With r2SCAN meta-GGA, we obtain for Li$_3$Ca$_2$SbO$_6$ [C2/m, #12] a ΔH$_f$ of -2.4 eV atom⁻¹.
With r2SCAN meta-GGA, we obtain for CaMgGeO$_4$ [Pnma, #62] a ΔH$_f$ of -2.7 eV atom⁻¹.
Calculations on DyThNi$_4$ [F$\bar{4}$3m, #216] with r2SCAN meta-GGA yield a ΔH$_f$ of -0.4 eV atom⁻¹.
Calculations on Ti$_4$Ta$_2$C$_5$ [C2, #5] (no spin) with r2SCAN meta-GGA yield a ΔH$_f$ of -0.9 eV atom⁻¹.
With r2SCAN meta-GGA, we obtain for V$_{13}$Rh$_3$ [Amm2, #38] a ΔH$_f$ of -0.3 eV atom⁻¹.
With r2SCAN meta-GGA, we obtain for BeAl$_2$SiN$_4$ [Pc, #7] a ΔH$_f$ of -1.5 eV atom⁻¹.
Calculations on Ba$_2$TeCl$_2$ [Pnma, #62] with r2SCAN meta-GGA yield a ΔH$_f$ of -2.5 eV atom⁻¹.
Calculations on ordered Ga$_{0.25}$Al$_{0.75}$Sb [P$\bar{4}$3m, #215] with HSEsol yield a ΔH$_f$ of -0.2 eV atom⁻¹.
With DFT (PBEsol), we obtain for LaMn2Si2 [I4/mmm] a ΔH$_f$ of -0.5 eV atom⁻¹.
Calculations on B-phase vanadium dioxide with r²SCAN+U yield a ΔH$_f$ of -2.5 eV atom⁻¹. Experimentally, VO2 (P21/c) has a formation enthalpy of -714.1 kJ/mol (298 K).
Calculations on Ba3P14 [P21/c] with r2SCAN meta-GGA yield a ΔH$_f$ of -0.6 eV atom⁻¹.
With r2SCAN meta-GGA, we obtain for B2 CaCd [Pm-3m] a ΔH$_f$ of -0.4 eV atom⁻¹.